{"formula": "the reaction Ru(acac)2(CO)2* → Ru(acac)(CO)2* + acac* on Ru(10-15)", "case": "acac: acetylacetonate", "xc": "RPBE//rev-vdW-DF2", "remark": "DFT didn't follow the whole path; the reactant is unbound in this method, so this means little", "forward barrier E_a,fwd, referenced to the adsorbed reactant [eV]": 0.00}
{"formula": "reaction MoHCp(CO)3* → MoH(cyclo[CCHCHCHCH])(CO)3* + H* on Mo(110)", "xc": "rev-vdW-DF2", "remark": "this method missed its lab check; a much lower path may exist; it probably has a faster way to split", "forward barrier E_a,fwd, referenced to the adsorbed reactant [eV]": 1.72, "transition-state energy referenced to the vapour-phase reactant [eV]": -3.75}